Calculated properties

| Crystal | System | Theory | Remark | Solute segregation energy from its most stable site in bulk Ir to the most favourable segregation site (negative for exothermic segregation) [eV] |
|---|---|---|---|---|
| F at the Σ11 (113) symmetric tilt boundary about [1-10] in fcc Ir | 1.17 solute atoms per nm² | PBEsol | the same calculation in r2SCAN missed its lab check | -1.09 |